DFT results

Calculations on substitutional Si on the W sublattice at the (211) twin boundary in C11b WSi<sub>2</sub> (substituting on the most compressed W site, one antisite atom per 0.85 nm²) with r2SCAN (remark: not checked against measurements) yield an E<sub>seg</sub> relative to a substitutional site in bulk WSi<sub>2</sub> (negative if bound) of -1.16 eV.